At the hybrid DFT (HSE06) level, Pb substituting for Ag in BaCaAg2As2 (space group P-3m1) (1 in 8) (remark: doubtful) shows a total magnetic moment per cell of 0.500 μ_B and a largest single-site spin moment (m_max) of 0.063 μ_B.
At the r2SCAN+D3(BJ)-ATM level, a neutral aluminum-site vacancy (site 2 of 2) in In₄GaAl₂As₇ (space group R3m) (42-atom simulation cell) (remark: doubtful) shows a total magnetic moment per cell of 0.111 μ_B and a largest single-site spin moment (m_max) of 0.017 μ_B.
According to MGGAC, Cd substituting for Sn in ilmenite-type ZnSnO3 (space group R-3) (25% Cd) has a total magnetic moment per cell of 1.998 μ_B and a largest single-site spin moment (m_max) of 0.287 μ_B.
At the DFT (PBEsol) level, a neutral chlorine-site vacancy (site 1 of 2) in Fr₂AsCl₅ (space group I4mm) (32-atom simulation cell) shows a total magnetic moment per cell of 1 μ_B and a largest single-site spin moment (m_max) of 0.454 μ_B.
At the DFT (r2SCAN) level, rubidium-site barium (next to 2 Br and 4 Cl) in ordered RbCl₀.₇₅Br₀.₂₅ (space group I4/mmm) (1/16 substitution) (remark: doubtful) shows a total magnetic moment per cell of 0.250 μ_B and a largest single-site spin moment (m_max) of 0.054 μ_B.
At the optPBE-vdW level, Zn substituting for As (site 3 of 4) in AsS2 (space group P21) (1 in 8) shows a total magnetic moment per cell of 0.999 μ_B and a largest single-site spin moment (m_max) of 0.224 μ_B.
At the DFT (r2SCAN) level, Fe substituting for Co (site 3 of 4) in Ta3NbCo8 (space group P3m1) (1 in 24) (remark: doubtful) shows a total magnetic moment per cell of 39.25 μ_B.
At the optPBE-vdW level, Nb substituting for In in InGaZnO4 (space group R3m) (1 in 4) (remark: doubtful: the moment doesn't fit the electron count, so bands are partly filled on this k-mesh) shows a total magnetic moment per cell of 1.111 μ_B and a largest single-site spin moment (m_max) of 0.762 μ_B.
At the DFT (PBEsol) level, a neutral fluorine-site vacancy in PdAg₂F₆ (space group P3̄1m) (27-atom simulation cell) shows a total magnetic moment per cell of 1 μ_B and a largest single-site spin moment (m_max) of 0.425 μ_B.
According to DD-RSH-CAM, arsenic-site tin (site 3 of 3) in Al₆P₂As₃Sb (space group P3m1) (1/9 substitution) (remark: doubtful) has a total magnetic moment per cell of 0.000 μ_B and a largest single-site spin moment (m_max) of 0.071 μ_B.
According to EV93, rhodium-site bismuth in MgRhF₆ (space group R3̄) (1/4 substitution) (remark: doubtful: the moment doesn't fit the electron count, so bands are partly filled on this k-mesh) has a total magnetic moment per cell of 2.848 μ_B and a largest single-site spin moment (m_max) of 0.662 μ_B.
According to rVV10, a neutral S vacancy (site 7 of 7) in Hf2Sn2S7Se (space group Pm) (24-atom cell) (remark: doubtful) has a total magnetic moment per cell of 0.218 μ_B and a largest single-site spin moment (m_max) of 0.032 μ_B.
According to DFT-LDA, chlorine-site tellurium in Cs₂CaCl₂I₂ (space group I4/mmm) (1/10 substitution) has a total magnetic moment per cell of 1 μ_B and a largest single-site spin moment (m_max) of 0.655 μ_B.
At the DFT (r2SCAN) level, the neutral calcium self-interstitial in CaFeTeO₆ (space group P312) (27-atom simulation cell) shows a total magnetic moment per cell of 14 μ_B and a largest single-site spin moment (m_max) of 3.825 μ_B.
At the DFT (PBEsol) level, a neutral Co vacancy in AgCo2GaF8 (space group Cmmm) (24-atom cell) (remark: not the ground state; doubtful: the moment doesn't fit the electron count, so bands are partly filled on this k-mesh) shows a total magnetic moment per cell of 10.83 μ_B and a largest single-site spin moment (m_max) of 2.855 μ_B.
According to DFT (PBEsol), tungsten-site antimony in Ba₃W₂O₉ (space group R3̄c) (1/4 substitution) has a total magnetic moment per cell of 0.984 μ_B and a largest single-site spin moment (m_max) of 0.105 μ_B.
At the DFT-LDA level, selenium-site nitrogen (site 3 of 3) in a sheet of ordered InTe₀.₂₅Se₀.₃₇₅S₀.₃₇₅ (1/6 substitution) shows a total magnetic moment per cell of 1 μ_B and a largest single-site spin moment (m_max) of 0.490 μ_B.
At the optB88-vdW level, Li substituting for Ge in thortveitite-type Sc2Ge2O7 (space group C2/m) (12.5% Li) shows a total magnetic moment per cell of 3 μ_B and a largest single-site spin moment (m_max) of 0.527 μ_B.
At the DFT (r2SCAN) level, lithium-site lead in Li₂VF₆ (space group P4₂/mnm) (1/8 substitution) shows a total magnetic moment per cell of 5 μ_B and a largest single-site spin moment (m_max) of 1.146 μ_B.
At the DFT-LDA level, titanium-site niobium in TiAl₂Cl₈ (space group C2/c) (1/4 substitution) shows a total magnetic moment per cell of 9 μ_B and a largest single-site spin moment (m_max) of 1.935 μ_B.
At the DFT (r2SCAN) level, a neutral carbon-site vacancy (2-fold site) in PbC₄O₄ (space group I4₁/amd) (36-atom simulation cell) shows a total magnetic moment per cell of 2 μ_B and a largest single-site spin moment (m_max) of 0.686 μ_B.
At the DFT (PBEsol) level, nickel-site beryllium in Ni₂SiO₄ spinel (12.5% Be doping) shows a total magnetic moment per cell of 14 μ_B and a largest single-site spin moment (m_max) of 1.573 μ_B.
At the DFT (PBEsol) level, zirconium-site indium in Zr₃SnO₈ (space group P4̄3m) (1/12 substitution) shows a total magnetic moment per cell of 0.996 μ_B and a largest single-site spin moment (m_max) of 0.043 μ_B.
At the LAK level, neutral osmium on the lithium site (6-fold site) in Li₄OsH₆ (space group R3̄c) (44-atom simulation cell) shows a total magnetic moment per cell of 1 μ_B and a largest single-site spin moment (m_max) of 0.706 μ_B.